1. indium vanadium oxide (InVO₄) (#141): DFT (r2SCAN) formation energy -2.22 eV atom⁻¹
2. C₁₈H₁₂N₂NiO₄ (#12): r2SCAN+rVV10 formation energy -0.21 eV atom⁻¹
3. intermetallic Rh₂VIn (#123): DFT (r2SCAN) formation energy -0.46 eV atom⁻¹
4. Y3Mg2Ru (Cmmm): DFT (r2SCAN) formation energy -0.22 eV atom⁻¹
5. yttrium bismuth arsenide (Y₄BiAs₂) (#63): r2SCAN+rVV10 formation energy -1.36 eV atom⁻¹
6. AgCu3Ni4O12 (Im-3): r2SCAN+U formation energy -0.70 eV atom⁻¹
7. europium copper silicide (EuCu₂Si₂) (#139): DFT (r2SCAN) formation energy -0.50 eV atom⁻¹
8. Cu₂ZnTeO₆ (#15): r2SCAN+U formation energy -1.12 eV atom⁻¹
9. MgHf₂Co₂Ir₂Al (#115): DFT (r2SCAN) formation energy -0.72 eV atom⁻¹
10. intermetallic FeRhAu₂ (#99): DFT (r2SCAN) formation energy -0.02 eV atom⁻¹
11. francium rubidium niobium fluoride (Fr₂RbNbF₆) (#225): DFT (r2SCAN) formation energy -3.02 eV atom⁻¹
12. rubidium barium arsenide (RbBaAs) (#62): r2SCAN+rVV10 formation energy -1.00 eV atom⁻¹
13. francium gold iodide (FrAuI₃) (#139): r2SCAN+rVV10 formation energy -0.81 eV atom⁻¹
14. cesium protactinium tin telluride (Cs₃PaSn₂Te₆) (#12): r2SCAN+rVV10 formation energy -0.95 eV atom⁻¹
15. yttrium aluminum sulfide (Y₂AlS) (#63): DFT (r2SCAN) formation energy -1.38 eV atom⁻¹
16. barium iron chromium oxide (BaFeCr₂O₈) (#12): r2SCAN+U formation energy -2.08 eV atom⁻¹
17. Cs2HfI6 (Fm-3m): r2SCAN+rVV10 formation energy -1.46 eV atom⁻¹
18. Ti5NbCo4 (P4/mmm): DFT (r2SCAN) formation energy -0.31 eV atom⁻¹
19. bismuth nickel neptunium oxide (BiNiNpO₆) (#163): r2SCAN+U formation energy -1.89 eV atom⁻¹
20. strontium palladium silver silicide (SrPdAgSi₂) (#119): DFT (r2SCAN) formation energy -0.51 eV atom⁻¹
21. intermetallic Sr₂AgHg (#38): DFT (r2SCAN) formation energy -0.42 eV atom⁻¹
22. Ti3NbIn2 (P4/mmm): DFT (r2SCAN) formation energy -0.21 eV atom⁻¹
23. CuFeAlO4 (P21): r2SCAN+U formation energy -2.01 eV atom⁻¹
24. molybdenum nickel iridium nitride (Mo₆Ni₃IrN₂) (#4): DFT (r2SCAN) formation energy -0.31 eV atom⁻¹
25. scandium aluminum silicide (ScAlSi) (#62): DFT (r2SCAN) formation energy -0.59 eV atom⁻¹
26. nickel sulfide (Ni₃S) (#5): DFT (r2SCAN) formation energy -0.15 eV atom⁻¹
27. intermetallic La₄Pd₃Au₅ (#6): DFT (r2SCAN) formation energy -0.88 eV atom⁻¹
28. intermetallic ZrAgAl (#63): DFT (r2SCAN) formation energy -0.31 eV atom⁻¹
29. barium nickel arsenide (BaNi₈As₄) (#87): DFT (r2SCAN) formation energy -0.45 eV atom⁻¹
30. cesium rubidium technetium iodide (CsRbTcI₆) (#149): r2SCAN+rVV10 formation energy -0.83 eV atom⁻¹
31. CsLiNbCl6 (P-31c): r2SCAN+rVV10 formation energy -1.88 eV atom⁻¹
32. C₇H₆ClN₅ (#14): r2SCAN+rVV10 formation energy 0.04 eV atom⁻¹